Relaxed structures from a DFT study of interstitial F at the C core of the basal 90° Shockley partial in SiC (P63mc)

They can include metastable forms and reference structures, such as a clean host or a free molecule. Learned potentials proposed many of the starting structures, and made any amorphous part.

The defect in the dipole's cell (C448FSi448, charge +1), relaxed in r2SCAN:
897
Lattice="19.5527 -20.1928 -1.5565 17.7566 20.1928 1.5522 0 0 12.3107" pbc="T T T"
C 8.893 -5.5 -0.072
C 17.579 -17.965 -0.01
Si 19.369 -17.341 -0.004
C 19.456 -15.449 -0.005
Si 15.939 -14.796 -0.008
Si 21.243 -14.823 -0.004
C 15.971 -12.905 -0.01
C 21.285 -12.921 -0.007
Si 14.206 -12.277 -0.012
Si 19.513 -12.288 -0.008
Si 24.853 -12.307 -0.013
C 14.205 -10.403 -0.014
C 19.522 -10.396 -0.01
C 24.866 -10.397 -0.01
Si 12.43 -9.795 -0.017
Si 17.744 -9.767 -0.012
Si 23.084 -9.754 -0.009
Si 28.433 -9.756 -0.012
C 12.413 -7.918 -0.023
C 17.722 -7.873 -0.013
C 23.076 -7.844 -0.009
C 28.442 -7.829 -0.006
Si 8.883 -7.356 -0.039
Si 14.174 -7.29 -0.015
Si 19.491 -7.241 -0.011
Si 24.858 -7.196 -0.007
Si 30.235 -7.203 -0.015
C 14.132 -5.409 -0.013
C 19.437 -5.351 -0.011
C 24.829 -5.285 -0.003
C 30.26 -5.287 -0.019
Si 10.655 -4.907 -0.027
Si 5.41 -4.811 -0.024
Si 15.878 -4.752 -0.012
Si 21.203 -4.706 -0.011
Si 32.081 -4.688 -0.01
Si 26.619 -4.617 0.032
C 10.688 -3.069 -0.028
C 5.5 -2.92 -0.019
C 15.774 -2.857 -0.006
C 21.085 -2.81 -0.014
C 32.162 -2.783 -0.015
Si 13.992 -2.262 -0.005
Si 3.793 -2.239 0.012
Si 19.267 -2.198 -0.01
Si 24.642 -2.115 0.011
Si 30.374 -2.107 -0.027
C 13.74 -0.37 0.004
C 19.053 -0.312 -0.008
C 36.011 -0.303 -0.002
C 26.563 -2.683 0.091
C 4.069 -0.347 0.075
Si 5.952 0.232 0.13
Si 11.947 0.228 0.063
F 8.644 0.055 0.196
Si 27.169 0.537 0.37
C 8.103 -2.979 1.334
Si 8.037 -4.857 1.446
Si 25.078 0.535 1.402
C 20.232 -17.98 1.538
Si 22.038 -17.361 1.545
C 22.121 -15.465 1.537
C 16.807 -15.432 1.53
Si 18.584 -14.808 1.532
Si 23.919 -14.847 1.533
C 13.326 -12.883 1.528
C 18.624 -12.912 1.53
C 23.955 -12.937 1.529
Si 16.857 -12.283 1.528
Si 22.178 -12.294 1.531
C 11.549 -10.411 1.524
C 16.861 -10.399 1.526
C 22.191 -10.393 1.53
C 27.54 -10.404 1.527
Si 9.773 -9.81 1.521
Si 15.086 -9.78 1.525
Si 20.409 -9.762 1.529
Si 25.76 -9.75 1.529
C 9.765 -7.942 1.507
C 15.065 -7.895 1.522
C 20.392 -7.862 1.528
C 25.762 -7.83 1.531
Si 11.531 -7.333 1.522
Si 16.827 -7.259 1.525
Si 22.168 -7.225 1.529
Si 27.549 -7.185 1.537
C 11.509 -5.468 1.525
C 6.266 -5.444 1.512
C 16.773 -5.371 1.526
C 22.119 -5.33 1.529
C 27.557 -5.266 1.548
Si 13.241 -4.791 1.523
Si 18.529 -4.727 1.527
Si 23.893 -4.675 1.533
Si 29.384 -4.654 1.534
C 2.892 -2.87 1.542
C 13.156 -2.889 1.532
C 18.411 -2.832 1.528
C 23.775 -2.781 1.534
C 29.454 -2.758 1.534
Si 6.379 -2.349 1.532
Si 11.377 -2.319 1.524
Si 16.611 -2.218 1.534
Si 21.939 -2.174 1.53
Si 33.116 -2.173 1.529
C 16.377 -0.331 1.543
C 21.691 -0.292 1.526
C 33.36 -0.28 1.502
Si 19.893 0.329 1.534
Si 35.159 0.337 1.527
Si 29.925 0.395 1.525
C 8.976 2.199 1.544
C 14.376 2.177 1.541
C 19.724 2.221 1.537
C 24.91 2.387 1.549
Si 10.767 2.806 1.54
Si 16.155 2.823 1.539
Si 21.47 2.865 1.536
Si 31.857 2.894 1.546
C 5.252 4.696 1.547
C 10.701 4.686 1.536
C 16.067 4.712 1.54
C 21.396 4.75 1.543
C 31.921 4.78 1.544
Si 7.056 5.315 1.524
Si 12.479 5.333 1.54
Si 17.839 5.356 1.54
Si 23.147 5.403 1.549
Si 28.426 5.457 1.548
C 7.079 7.233 1.534
C 12.449 7.236 1.541
C 17.798 7.251 1.542
C 23.118 7.283 1.545
C 28.426 7.322 1.541
Si 10.657 7.862 1.541
Si 16.014 7.872 1.542
Si 21.342 7.887 1.543
Si 26.651 7.914 1.546
C 10.659 9.776 1.544
C 16.007 9.765 1.544
C 21.329 9.766 1.542
C 26.644 9.776 1.535
Si 14.23 10.405 1.545
Si 19.558 10.396 1.543
Si 24.868 10.381 1.538
C 14.252 12.31 1.548
C 19.573 12.288 1.544
C 24.867 12.252 1.532
Si 16.04 12.931 1.547
Si 21.348 12.898 1.541
C 21.392 14.782 1.542
Si 27.661 -2.092 1.608
C 11.069 -0.409 1.567
C 1.348 -0.317 1.554
Si 3.155 0.303 1.573
Si 14.557 0.287 1.564
Si 9.348 0.372 1.619
C 3.358 2.193 1.56
C 30.083 2.288 1.559
Si 5.184 2.795 1.562
Si 26.662 2.991 1.601
C 26.665 4.846 1.572
C 16.096 14.825 1.55
Si 17.891 15.45 1.551
C 18.005 17.346 1.558
Si 16.255 17.995 1.555
C 28.155 -0.239 1.737
C 6.72 -0.519 1.825
C 8.228 -0.536 2.652
Si 8.806 -2.354 2.926
Si 8.881 -7.339 3.039
C 8.877 -5.471 3.011
Si 10.618 -4.837 3.046
Si 24.683 -2.119 3.043
C 24.409 -0.237 2.999
C 30.819 -0.248 3.016
Si 22.554 0.36 3.045
Si 7.922 2.78 3.045
C 17.575 -17.964 3.069
Si 19.365 -17.341 3.075
C 19.453 -15.448 3.072
Si 15.95 -14.783 3.069
Si 21.24 -14.822 3.074
C 15.978 -12.898 3.068
C 21.283 -12.92 3.07
Si 14.209 -12.279 3.068
Si 19.511 -12.288 3.07
Si 24.852 -12.304 3.067
C 14.208 -10.406 3.065
C 19.521 -10.396 3.068
C 24.866 -10.395 3.068
Si 12.433 -9.799 3.061
Si 17.743 -9.768 3.066
Si 23.084 -9.753 3.069
Si 28.433 -9.755 3.069
C 12.42 -7.929 3.055
C 17.721 -7.875 3.064
C 23.076 -7.843 3.068
C 28.442 -7.828 3.077
Si 14.175 -7.287 3.058
Si 19.491 -7.242 3.066
Si 24.859 -7.197 3.07
Si 30.235 -7.203 3.078
C 14.133 -5.406 3.056
C 19.435 -5.352 3.067
C 24.832 -5.288 3.069
C 30.262 -5.287 3.086
Si 5.408 -4.819 3.064
Si 15.876 -4.749 3.064
Si 21.201 -4.708 3.068
Si 32.087 -4.695 3.076
Si 26.622 -4.619 3.076
C 5.5 -2.942 3.073
C 10.571 -2.938 3.055
C 15.767 -2.853 3.068
C 21.079 -2.815 3.067
C 32.182 -2.801 3.08
C 26.571 -2.687 3.078
Si 13.979 -2.252 3.076
Si 3.783 -2.248 3.083
Si 19.264 -2.199 3.068
Si 30.412 -2.111 3.071
C 13.685 -0.367 3.12
C 3.959 -0.347 3.125
C 19.04 -0.315 3.064
C 36 -0.302 3.077
Si 0.5 0.321 3.096
Si 17.242 0.312 3.073
Si 32.562 0.361 3.054
C 6.065 2.144 3.097
C 11.665 2.124 3.092
C 17.068 2.204 3.074
C 22.354 2.247 3.078
C 32.71 2.255 3.078
C 27.526 2.377 3.148
Si 13.46 2.79 3.089
Si 18.826 2.844 3.073
Si 24.071 2.929 3.099
Si 34.485 2.871 3.08
Si 29.277 2.998 3.093
C 7.947 4.677 3.06
C 13.379 4.685 3.08
C 18.74 4.73 3.078
C 24.03 4.801 3.099
C 29.3 4.851 3.083
Si 9.759 5.298 3.076
Si 15.161 5.339 3.081
Si 20.501 5.374 3.08
Si 25.783 5.444 3.106
Si 31.07 5.435 3.083
C 9.76 7.218 3.08
C 15.123 7.241 3.082
C 20.463 7.262 3.081
C 25.769 7.311 3.089
Si 7.977 7.871 3.078
Si 13.336 7.867 3.083
Si 18.684 7.879 3.08
Si 23.994 7.903 3.084
Si 29.31 7.917 3.081
C 13.333 9.771 3.085
C 18.672 9.766 3.081
C 23.984 9.771 3.077
Si 11.554 10.424 3.084
Si 16.899 10.4 3.082
Si 22.213 10.392 3.079
C 11.569 12.346 3.087
C 16.919 12.298 3.085
C 22.221 12.275 3.079
Si 18.7 12.918 3.084
Si 23.994 12.873 3.071
Si 13.367 12.954 3.086
C 18.754 14.808 3.087
C 13.412 14.853 3.087
Si 20.539 15.427 3.085
Si 15.221 15.468 3.088
C 15.328 17.366 3.09
Si 18.911 17.979 3.096
Si 11.825 0.223 3.178
Si 5.742 0.25 3.187
Si 27.875 0.565 3.443
Si 8.276 0.221 4.399
C 8.048 -3.012 4.498
Si 29.969 0.54 4.473
C 8.778 2.089 4.548
C 20.228 -17.979 4.615
Si 22.032 -17.357 4.623
C 22.118 -15.463 4.614
C 16.805 -15.435 4.609
Si 18.584 -14.81 4.612
Si 23.914 -14.843 4.611
C 13.323 -12.89 4.606
C 18.624 -12.913 4.609
C 23.953 -12.934 4.607
Si 16.857 -12.282 4.608
Si 22.177 -12.293 4.609
C 11.55 -10.412 4.6
C 16.861 -10.398 4.606
C 22.191 -10.393 4.608
C 27.539 -10.405 4.606
Si 9.773 -9.811 4.594
Si 15.086 -9.777 4.602
Si 20.41 -9.761 4.607
Si 25.76 -9.75 4.608
C 9.766 -7.944 4.577
C 15.064 -7.892 4.599
C 20.394 -7.86 4.605
C 25.761 -7.828 4.61
Si 11.53 -7.328 4.584
Si 16.826 -7.258 4.602
Si 22.171 -7.222 4.607
Si 27.544 -7.176 4.616
C 6.255 -5.466 4.595
C 11.509 -5.46 4.575
C 16.773 -5.372 4.602
C 22.126 -5.324 4.606
C 27.534 -5.242 4.627
Si 8.016 -4.873 4.554
Si 13.25 -4.802 4.596
Si 18.528 -4.727 4.605
Si 23.904 -4.668 4.606
Si 29.339 -4.603 4.61
C 2.887 -2.867 4.621
C 13.181 -2.918 4.604
C 18.411 -2.834 4.606
C 23.809 -2.765 4.597
C 29.336 -2.629 4.606
Si 11.417 -2.368 4.62
Si 6.362 -2.303 4.619
Si 16.614 -2.218 4.607
Si 21.951 -2.172 4.599
Si 33.127 -2.173 4.611
C 1.348 -0.317 4.647
C 16.401 -0.331 4.61
C 21.692 -0.293 4.574
C 33.36 -0.282 4.609
Si 14.595 0.289 4.625
Si 19.893 0.328 4.593
Si 35.157 0.337 4.62
Si 25.118 0.387 4.598
C 3.361 2.19 4.647
C 14.4 2.181 4.616
C 19.72 2.22 4.61
C 24.957 2.285 4.631
C 30.141 2.391 4.622
Si 10.678 2.692 4.611
Si 5.19 2.793 4.65
Si 16.166 2.827 4.615
Si 21.463 2.865 4.613
Si 31.891 2.936 4.619
C 10.653 4.624 4.616
C 5.252 4.696 4.632
C 16.073 4.715 4.617
C 21.393 4.751 4.618
C 26.662 4.833 4.648
C 31.941 4.808 4.62
Si 7.054 5.319 4.612
Si 12.454 5.302 4.617
Si 17.843 5.358 4.617
Si 23.141 5.416 4.625
Si 28.426 5.446 4.631
C 7.078 7.236 4.617
C 12.436 7.219 4.619
C 17.8 7.252 4.619
C 23.114 7.291 4.622
C 28.426 7.315 4.622
Si 10.654 7.863 4.619
Si 16.016 7.873 4.619
Si 21.34 7.89 4.619
Si 26.651 7.912 4.624
C 10.658 9.777 4.622
C 16.008 9.767 4.621
C 21.328 9.768 4.617
C 26.643 9.774 4.613
Si 14.231 10.408 4.622
Si 19.557 10.397 4.62
Si 24.869 10.384 4.614
C 14.251 12.314 4.624
C 19.572 12.287 4.622
C 24.868 12.257 4.608
Si 16.04 12.932 4.624
Si 21.346 12.897 4.619
C 16.095 14.826 4.626
C 21.389 14.779 4.62
Si 17.89 15.451 4.627
C 18.003 17.349 4.633
Si 16.251 17.995 4.631
Si 27.379 -2.063 4.674
C 6.543 -0.402 4.742
Si 3.158 0.3 4.677
Si 26.668 2.972 4.675
C 11.016 -0.534 4.818
C 26.892 -0.232 4.798
C 9.484 -0.556 5.527
Si 8.971 -2.393 5.966
C 17.579 -17.965 6.146
Si 15.939 -14.796 6.147
C 15.971 -12.906 6.145
C 21.284 -12.92 6.149
Si 14.207 -12.278 6.143
Si 19.512 -12.288 6.147
Si 24.852 -12.306 6.145
C 14.206 -10.403 6.14
C 19.522 -10.396 6.145
C 24.866 -10.396 6.146
Si 12.431 -9.795 6.137
Si 17.744 -9.767 6.143
Si 23.084 -9.754 6.146
Si 28.433 -9.756 6.145
C 12.414 -7.92 6.129
C 17.722 -7.874 6.141
C 23.076 -7.844 6.146
C 28.442 -7.829 6.15
Si 8.883 -7.361 6.114
Si 14.174 -7.288 6.137
Si 19.492 -7.242 6.144
Si 24.858 -7.196 6.149
Si 30.235 -7.203 6.141
C 8.891 -5.51 6.085
C 14.133 -5.408 6.138
C 19.438 -5.351 6.143
C 30.26 -5.287 6.136
Si 10.645 -4.894 6.127
Si 5.399 -4.823 6.131
Si 15.879 -4.751 6.141
Si 21.204 -4.706 6.144
Si 32.081 -4.688 6.145
C 10.652 -3.059 6.138
C 5.473 -2.939 6.134
C 15.777 -2.858 6.147
C 21.087 -2.811 6.14
C 32.163 -2.783 6.141
Si 13.995 -2.256 6.146
Si 19.271 -2.198 6.142
Si 30.374 -2.107 6.128
C 19.058 -0.313 6.143
C 24.231 -0.261 6.101
C 30.642 -0.216 6.08
Si 22.488 0.351 6.125
Si 32.496 0.371 6.126
C 11.692 2.122 6.139
C 22.344 2.246 6.148
Si 7.94 2.737 6.123
Si 13.471 2.799 6.147
C 7.953 4.655 6.145
Si 19.368 -17.342 6.154
C 19.455 -15.449 6.151
Si 21.242 -14.822 6.153
C 24.829 -5.285 6.152
Si 26.619 -4.616 6.187
C 26.563 -2.683 6.247
Si 3.774 -2.242 6.169
Si 24.642 -2.115 6.166
C 13.787 -0.366 6.166
C 4.02 -0.347 6.239
C 36.007 -0.304 6.154
Si 11.995 0.23 6.204
Si 0.491 0.323 6.174
Si 17.25 0.312 6.151
C 6.087 2.144 6.205
C 17.071 2.204 6.154
C 32.699 2.256 6.157
C 27.514 2.354 6.226
Si 18.829 2.842 6.153
Si 24.065 2.934 6.152
Si 29.268 2.946 6.176
Si 34.481 2.867 6.162
C 13.384 4.69 6.154
C 18.742 4.729 6.156
C 24.027 4.803 6.157
C 29.293 4.819 6.168
Si 9.757 5.292 6.152
Si 15.164 5.342 6.154
Si 20.503 5.373 6.158
Si 25.782 5.441 6.179
Si 31.063 5.424 6.16
C 9.759 7.216 6.156
C 15.125 7.242 6.157
C 20.464 7.262 6.158
C 25.769 7.309 6.165
Si 7.977 7.872 6.157
Si 13.336 7.864 6.156
Si 18.684 7.879 6.158
Si 23.994 7.902 6.16
Si 29.31 7.917 6.158
C 13.334 9.768 6.159
C 18.672 9.765 6.159
C 23.984 9.77 6.154
Si 11.556 10.419 6.162
Si 16.899 10.4 6.16
Si 22.211 10.388 6.157
C 11.575 12.334 6.165
C 16.918 12.298 6.162
C 22.216 12.268 6.156
Si 18.699 12.918 6.161
Si 23.99 12.861 6.15
Si 13.369 12.951 6.166
C 13.417 14.849 6.169
C 18.752 14.808 6.164
Si 20.536 15.428 6.162
Si 15.224 15.467 6.167
C 15.334 17.365 6.171
Si 18.907 17.979 6.176
Si 5.874 0.247 6.302
Si 27.169 0.537 6.525
Si 9.416 0.213 7.328
C 8.059 -3.038 7.498
Si 8.024 -4.891 7.601
Si 25.077 0.535 7.557
C 8.978 2.104 7.582
C 20.231 -17.98 7.697
Si 22.038 -17.361 7.704
C 22.12 -15.466 7.695
C 16.807 -15.432 7.686
Si 18.584 -14.808 7.688
Si 23.919 -14.85 7.691
C 13.327 -12.884 7.683
C 18.624 -12.912 7.686
C 23.954 -12.939 7.687
Si 16.857 -12.283 7.683
Si 22.178 -12.294 7.687
C 11.55 -10.413 7.678
C 16.861 -10.399 7.681
C 22.192 -10.394 7.685
C 27.541 -10.407 7.684
Si 9.774 -9.814 7.674
Si 15.086 -9.781 7.679
Si 20.409 -9.762 7.684
Si 25.761 -9.752 7.685
C 9.767 -7.949 7.659
C 15.066 -7.897 7.674
C 20.392 -7.862 7.683
C 25.762 -7.831 7.687
Si 11.532 -7.335 7.673
Si 16.828 -7.26 7.679
Si 22.168 -7.225 7.685
Si 27.549 -7.185 7.692
C 6.253 -5.463 7.667
C 11.513 -5.472 7.672
C 16.776 -5.373 7.679
C 22.119 -5.33 7.685
C 27.557 -5.266 7.703
Si 13.247 -4.796 7.674
Si 18.532 -4.728 7.681
Si 23.893 -4.675 7.688
Si 29.384 -4.654 7.689
C 2.881 -2.875 7.7
C 13.173 -2.901 7.684
C 18.418 -2.834 7.681
C 23.775 -2.781 7.689
C 29.454 -2.758 7.69
Si 6.351 -2.372 7.669
Si 11.404 -2.319 7.666
Si 16.623 -2.218 7.683
Si 21.939 -2.175 7.685
Si 33.116 -2.173 7.685
C 11.162 -0.426 7.728
C 1.333 -0.318 7.716
C 16.406 -0.332 7.696
C 21.691 -0.293 7.682
C 33.359 -0.28 7.659
Si 3.132 0.303 7.736
Si 14.6 0.289 7.709
Si 19.894 0.328 7.689
Si 35.158 0.336 7.684
Si 29.926 0.395 7.68
C 3.349 2.194 7.72
C 14.39 2.18 7.695
C 19.724 2.22 7.692
C 30.083 2.288 7.714
C 24.91 2.386 7.705
Si 5.175 2.801 7.718
Si 10.759 2.77 7.666
Si 16.162 2.826 7.693
Si 21.47 2.865 7.692
Si 31.858 2.893 7.701
C 5.247 4.7 7.706
C 10.691 4.667 7.689
C 16.071 4.715 7.694
C 21.396 4.749 7.698
C 26.664 4.846 7.727
C 31.921 4.779 7.699
Si 7.053 5.314 7.681
Si 12.474 5.324 7.693
Si 17.842 5.358 7.695
Si 23.147 5.403 7.704
Si 28.426 5.456 7.703
C 7.078 7.233 7.693
C 12.445 7.231 7.696
C 17.799 7.252 7.696
C 23.118 7.282 7.7
C 28.426 7.321 7.696
Si 10.656 7.86 7.696
Si 16.015 7.873 7.697
Si 21.342 7.886 7.697
Si 26.651 7.913 7.701
C 10.659 9.775 7.7
C 16.007 9.766 7.699
C 21.328 9.764 7.696
C 26.644 9.775 7.689
Si 14.23 10.405 7.7
Si 19.557 10.395 7.698
Si 24.867 10.379 7.692
C 24.866 12.248 7.687
C 14.251 12.31 7.703
C 19.57 12.285 7.699
Si 16.04 12.93 7.702
Si 21.344 12.894 7.696
C 16.095 14.824 7.705
C 21.384 14.775 7.698
Si 17.889 15.449 7.705
C 18.002 17.346 7.713
Si 16.253 17.994 7.71
Si 27.661 -2.092 7.763
Si 26.662 2.99 7.756
C 6.7 -0.532 7.885
C 28.155 -0.239 7.892
C 8.207 -0.519 8.51
Si 8.797 -2.37 9.029
Si 7.947 2.724 9.143
C 17.574 -17.964 9.226
Si 19.365 -17.34 9.232
C 19.453 -15.448 9.228
Si 15.949 -14.783 9.225
Si 21.24 -14.822 9.23
C 15.978 -12.898 9.224
C 21.283 -12.92 9.226
Si 14.209 -12.28 9.223
Si 19.511 -12.288 9.225
Si 24.856 -12.311 9.222
C 14.208 -10.406 9.22
C 19.521 -10.396 9.223
C 24.868 -10.399 9.224
Si 12.434 -9.801 9.216
Si 17.743 -9.768 9.221
Si 23.085 -9.756 9.224
Si 28.433 -9.756 9.224
C 12.421 -7.93 9.208
C 17.721 -7.875 9.22
C 23.077 -7.845 9.224
C 28.442 -7.829 9.232
Si 8.883 -7.354 9.192
Si 14.178 -7.293 9.211
Si 19.491 -7.243 9.222
Si 24.859 -7.198 9.225
Si 30.235 -7.203 9.233
C 8.879 -5.493 9.162
C 14.141 -5.415 9.206
C 19.435 -5.352 9.222
C 24.832 -5.288 9.225
C 30.262 -5.287 9.241
Si 10.618 -4.854 9.186
Si 5.403 -4.827 9.216
Si 15.883 -4.752 9.216
Si 21.201 -4.708 9.223
Si 32.087 -4.696 9.231
Si 26.622 -4.619 9.232
C 10.581 -2.955 9.194
C 5.489 -2.948 9.224
C 15.785 -2.856 9.219
C 21.08 -2.816 9.223
C 32.182 -2.801 9.236
C 26.571 -2.687 9.234
Si 3.776 -2.254 9.238
Si 14.006 -2.253 9.214
Si 19.266 -2.2 9.224
Si 24.682 -2.119 9.198
Si 30.412 -2.111 9.227
C 19.044 -0.316 9.223
C 35.998 -0.302 9.236
C 24.408 -0.237 9.154
C 30.819 -0.249 9.171
Si 17.249 0.311 9.232
Si 22.553 0.36 9.201
Si 32.562 0.361 9.21
C 6.074 2.121 9.236
C 11.681 2.13 9.228
C 17.07 2.204 9.232
C 22.353 2.247 9.233
C 32.71 2.255 9.234
Si 13.469 2.798 9.235
Si 18.827 2.844 9.23
Si 34.484 2.871 9.236
Si 29.276 2.998 9.248
C 7.958 4.64 9.198
C 13.383 4.688 9.233
C 18.741 4.73 9.233
C 29.3 4.851 9.238
Si 9.762 5.285 9.224
Si 15.163 5.342 9.235
Si 20.502 5.374 9.235
Si 31.07 5.435 9.238
C 9.759 7.21 9.234
C 15.124 7.242 9.236
C 20.463 7.262 9.236
C 25.77 7.31 9.244
Si 7.978 7.867 9.234
Si 13.336 7.865 9.237
Si 18.684 7.879 9.236
Si 23.994 7.901 9.239
Si 29.311 7.915 9.236
C 13.333 9.769 9.24
C 18.672 9.765 9.237
C 23.983 9.768 9.232
Si 11.554 10.423 9.239
Si 16.899 10.4 9.238
Si 22.21 10.387 9.234
C 11.569 12.345 9.242
C 16.918 12.297 9.24
C 22.215 12.267 9.234
Si 18.698 12.916 9.239
Si 23.988 12.86 9.226
Si 13.367 12.953 9.241
C 18.75 14.806 9.243
C 13.411 14.852 9.242
Si 20.533 15.423 9.24
Si 15.221 15.468 9.244
C 15.327 17.366 9.247
C 3.963 -0.355 9.275
C 13.741 -0.365 9.258
Si 5.749 0.226 9.3
Si 11.917 0.247 9.254
Si 0.497 0.321 9.258
C 27.526 2.377 9.303
Si 24.071 2.929 9.254
C 24.03 4.801 9.254
Si 25.783 5.444 9.261
Si 18.904 17.978 9.254
Si 27.875 0.564 9.598
Si 8.328 0.207 10.259
C 8.046 -3.039 10.611
Si 29.969 0.54 10.629
C 9.767 -7.946 10.735
Si 11.532 -7.333 10.738
C 6.253 -5.47 10.748
C 11.515 -5.463 10.725
Si 8.015 -4.895 10.694
Si 13.266 -4.822 10.746
C 13.226 -2.94 10.745
C 21.691 -0.293 10.732
C 8.815 2.052 10.676
Si 10.689 2.689 10.741
C 20.232 -17.978 10.769
Si 22.038 -17.359 10.775
C 22.121 -15.464 10.767
C 16.804 -15.434 10.764
Si 18.583 -14.809 10.767
Si 23.92 -14.85 10.763
C 13.323 -12.89 10.762
C 18.623 -12.913 10.765
C 23.955 -12.939 10.76
Si 16.857 -12.282 10.764
Si 22.178 -12.295 10.763
C 11.55 -10.412 10.756
C 16.861 -10.398 10.761
C 22.192 -10.394 10.763
C 27.54 -10.408 10.76
Si 9.774 -9.812 10.751
Si 15.086 -9.778 10.758
Si 20.41 -9.761 10.762
Si 25.761 -9.751 10.762
C 15.064 -7.893 10.755
C 20.394 -7.86 10.761
C 25.761 -7.829 10.765
Si 16.826 -7.259 10.758
Si 22.171 -7.222 10.762
Si 27.544 -7.176 10.771
C 16.773 -5.372 10.759
C 22.126 -5.325 10.762
C 27.534 -5.242 10.782
Si 18.529 -4.727 10.761
Si 23.904 -4.668 10.762
Si 29.339 -4.603 10.766
C 2.891 -2.868 10.78
C 18.412 -2.834 10.763
C 23.809 -2.765 10.753
C 29.336 -2.629 10.762
Si 11.477 -2.447 10.752
Si 6.374 -2.311 10.753
Si 16.616 -2.219 10.764
Si 21.951 -2.172 10.755
Si 33.126 -2.173 10.767
Si 27.379 -2.063 10.829
C 11.106 -0.568 10.823
C 6.631 -0.422 10.827
C 1.359 -0.318 10.804
C 16.4 -0.332 10.774
C 33.359 -0.282 10.765
Si 3.177 0.297 10.833
Si 14.597 0.29 10.78
Si 19.892 0.328 10.752
Si 35.156 0.338 10.777
Si 25.118 0.387 10.753
C 3.373 2.187 10.801
C 14.397 2.181 10.772
C 19.719 2.22 10.768
C 24.957 2.285 10.786
C 30.14 2.391 10.777
Si 5.209 2.777 10.799
Si 16.166 2.827 10.771
Si 21.463 2.865 10.769
Si 31.891 2.936 10.775
Si 26.668 2.972 10.83
C 10.659 4.618 10.766
C 5.261 4.682 10.784
C 16.073 4.714 10.772
C 21.393 4.751 10.774
C 26.662 4.833 10.803
C 31.941 4.809 10.775
Si 7.066 5.293 10.76
Si 12.456 5.301 10.77
Si 17.843 5.358 10.773
Si 23.141 5.416 10.781
Si 28.426 5.446 10.786
C 7.083 7.22 10.769
C 12.437 7.218 10.774
C 17.8 7.252 10.775
C 23.114 7.29 10.778
C 28.426 7.315 10.777
Si 10.654 7.86 10.773
Si 16.016 7.873 10.775
Si 21.339 7.889 10.775
Si 26.652 7.911 10.78
C 10.659 9.775 10.777
C 16.008 9.766 10.777
C 21.327 9.766 10.774
C 26.644 9.773 10.768
Si 14.231 10.408 10.777
Si 19.556 10.395 10.776
Si 24.868 10.379 10.77
C 14.251 12.313 10.78
C 19.57 12.285 10.777
C 24.866 12.25 10.764
Si 16.04 12.931 10.78
Si 21.344 12.894 10.774
C 16.095 14.825 10.782
C 21.385 14.775 10.776
Si 17.889 15.45 10.783
C 18.002 17.349 10.792
Si 16.25 17.995 10.789
C 9.716 -0.81 10.979
C 26.892 -0.232 10.953
Si 9.018 -2.438 12.035
C 30.641 -0.216 12.236
C 24.232 -0.261 12.257
Si 0.497 0.323 12.328
Si 17.241 0.312 12.313
Si 22.489 0.351 12.281
Si 32.495 0.372 12.282
C 11.668 2.111 12.29
C 17.067 2.204 12.312
C 22.345 2.246 12.304
C 32.698 2.257 12.313
Si 7.961 2.713 12.284
Si 13.465 2.794 12.3
Si 18.827 2.842 12.31
Si 24.065 2.934 12.308
Si 29.268 2.946 12.331
Si 34.48 2.868 12.317
C 7.968 4.636 12.299
C 13.379 4.686 12.31
C 18.741 4.729 12.312
C 24.027 4.803 12.313
C 29.293 4.82 12.324
Si 9.764 5.291 12.303
Si 15.162 5.339 12.309
Si 20.502 5.373 12.314
Si 25.782 5.441 12.335
Si 31.063 5.424 12.316
C 9.761 7.214 12.31
C 15.124 7.24 12.312
C 20.463 7.262 12.315
C 25.769 7.309 12.321
Si 7.979 7.868 12.309
Si 13.337 7.866 12.311
Si 18.684 7.879 12.314
Si 23.994 7.901 12.317
Si 29.311 7.917 12.314
C 13.335 9.768 12.314
C 18.672 9.765 12.315
C 23.983 9.769 12.311
Si 11.556 10.419 12.316
Si 16.899 10.4 12.316
Si 22.21 10.387 12.312
C 11.575 12.334 12.32
C 16.918 12.298 12.318
C 22.215 12.267 12.312
Si 18.699 12.918 12.317
Si 23.988 12.857 12.305
Si 13.369 12.951 12.321
C 13.417 14.849 12.324
C 18.753 14.808 12.32
Si 20.537 15.428 12.319
Si 15.224 15.467 12.323
C 15.334 17.364 12.328
Si 18.911 17.979 12.334
C 6.116 2.128 12.359
C 27.514 2.354 12.382
